(001) Sr3ZrTi2N6 surface (Pmmn) | r²SCAN | adsorption energy of intact CH4 (r²SCAN): -0.13 eV
(010) Y8Th4Co5Al surface (Immm) | r²SCAN | adsorption energy of intact CH4 (r²SCAN): -0.14 eV
(110) NaRhSi2O6 surface (C2/c) | r²SCAN | adsorption energy of intact CH4 (r²SCAN): -0.35 eV
(001) SrHfN2 surface (P4/nmm) | r²SCAN | adsorption energy of intact CH4 (r²SCAN): -0.14 eV
(10-1) ThRh2As surface (P21/c) | r²SCAN | adsorption energy of intact CH4 (r²SCAN): -0.24 eV
TiTaN2 (R-3m), (10-14) surface | r²SCAN | adsorption energy of intact CH4 (r²SCAN): -0.13 eV
(10-10) Ca2IrGa3 surface (P63/mmc) | r²SCAN | adsorption energy of intact CH4 (r²SCAN): -0.15 eV
(001) LuIr2B2 surface (I4/mmm) | r²SCAN | adsorption energy of intact CH4 (r²SCAN): -0.09 eV
(130) SrLa2O4 surface (Cmcm) | r²SCAN | adsorption energy of intact CH4 (r²SCAN): -0.22 eV
(10-10) Mg2ZnN2 surface (P63/mmc) | r²SCAN | adsorption energy of intact CH4 (r²SCAN): -0.15 eV
(011) TaNbSi surface (Fmmm) | r²SCAN | adsorption energy of intact CH4 (r²SCAN): -0.27 eV
Na18Mg18RhSnBi16 (P4mm), (001) surface | r²SCAN | adsorption energy of intact CH4 (r²SCAN): -0.12 eV